First-principles data

Compound  Space group  Functional  Result  observed
Ba2CuIO2  C2/m, no. 12  GGA-PBE  density 5.05 g/cc; energy relative to the most stable decomposition products 170 meV atom⁻¹; E_coh per atom 4.27 eV atom⁻¹  -
Ge3Nb2Zr3  P6_3/mcm, no. 193  r²SCAN  density 7.56 g/cc; energy relative to the most stable decomposition products 19 meV atom⁻¹; E_coh per atom 6.00 eV atom⁻¹; density of states at the Fermi energy 0.56 per eV per atom  -
Li2La3Rh7  R-3m  r²SCAN  density 8.98 g/cc; energy relative to the most stable decomposition products 38 meV atom⁻¹; E_coh per atom 4.96 eV atom⁻¹; density of states at the Fermi energy 0.69 per eV per atom  -
AlBBe  F-43m, no. 216  r2SCAN+rVV10  density 2.57 g/cc; energy relative to the most stable decomposition products -34 meV atom⁻¹; E_coh per atom 4.73 eV atom⁻¹  -
GaNTi2  P6_3/mmc, no. 194  r²SCAN  density 5.78 g/cc; energy relative to the most stable decomposition products -42 meV atom⁻¹; E_coh per atom 5.57 eV atom⁻¹; density of states at the Fermi energy 0.41 per eV per atom  density = 5.75 g/cm³ (hexagonal, from lattice parameters)
LaMgSb  I4/mmm, no. 139  r²SCAN  density 5.59 g/cc; energy relative to the most stable decomposition products 69 meV atom⁻¹; E_coh per atom 3.68 eV atom⁻¹; density of states at the Fermi energy 0.38 per eV per atom  -
HPbSc3  Pm-3m, no. 221  r2SCAN+rVV10  density 6.16 g/cc; energy relative to the most stable decomposition products 76 meV atom⁻¹; E_coh per atom 4.10 eV atom⁻¹; density of states at the Fermi energy 0.60 per eV per atom  -
Al2LaPt  Cmcm, no. 63  r²SCAN  density 7.52 g/cc; energy relative to the most stable decomposition products -19 meV atom⁻¹; density of states at the Fermi energy 0.41 per eV per atom  -